DFT results

isolated He⁰–Br⁰ atom pair, head-on impact, CM-frame energies, lowest electronic state obtained
functional: scalar-relativistic MP2
remark: not checked against measurements
r_min at 1 eV: 1.831 Å
r_min at 3 eV: 1.509 Å
r_min at 10 eV: 1.153 Å
r_min at 30 eV: 0.856 Å
r_min at 100 eV: 0.607 Å
r_min at 300 eV: 0.4054 Å

an isolated pair of neutral Zr and Bi atoms, lowest electronic state found, head-on collision, by centre-of-mass energy
functional: scalar-relativistic CCSD(T)
remark: not checked against measurements; lacks spin-orbit coupling, which matters here
r_min at 30 eV: 1.593 Å
r_min at 100 eV: 1.277 Å
r_min at 300 eV: 1.001 Å

isolated Ga⁰–Sb⁰ atom pair, head-on impact, CM-frame energies, lowest electronic state obtained
functional: scalar-relativistic ωB97M-V
remark: not checked against measurements
r_min at 1000 eV: 0.644 Å
r_min at 3000 eV: 0.4609 Å

isolated H⁰–Sc⁰ atom pair, head-on impact, CM-frame energies, lowest electronic state obtained
functional: scalar-relativistic r2SCAN
remark: not checked against measurements
r_min at 1 eV: 1.184 Å
r_min at 3 eV: 1.080 Å
r_min at 10 eV: 0.877 Å
r_min at 30 eV: 0.654 Å
r_min at 100 eV: 0.4407 Å
r_min at 300 eV: 0.2758 Å

isolated Mg⁰–Os⁰ atom pair, head-on impact, CM-frame energies, lowest electronic state obtained
functional: scalar-relativistic PBE0
remark: not checked against measurements
r_min at 300 eV: 0.773 Å
r_min at 1000 eV: 0.546 Å
r_min at 3000 eV: 0.3775 Å

isolated Xe⁰–Bi⁰ atom pair, head-on impact, CM-frame energies, lowest electronic state obtained
functional: scalar-relativistic ωB97M-V
remark: not checked against measurements; lacks spin-orbit coupling, which matters here
r_min at 1 eV: 2.931 Å
r_min at 3 eV: 2.422 Å
r_min at 10 eV: 2.039 Å
r_min at 30 eV: 1.709 Å
r_min at 100 eV: 1.357 Å

isolated Ti⁰–Kr⁰ atom pair, head-on impact, CM-frame energies, lowest electronic state obtained
functional: scalar-relativistic LDA
remark: not checked against measurements
r_min at 1000 eV: 0.552 Å
r_min at 3000 eV: 0.3834 Å

isolated Cl⁰–Ni⁰ atom pair, head-on impact, CM-frame energies, lowest electronic state obtained
functional: scalar-relativistic LDA
remark: not checked against measurements
r_min at 1 eV: 1.464 Å
r_min at 3 eV: 1.413 Å
r_min at 10 eV: 1.293 Å
r_min at 30 eV: 1.114 Å
r_min at 100 eV: 0.878 Å
r_min at 300 eV: 0.685 Å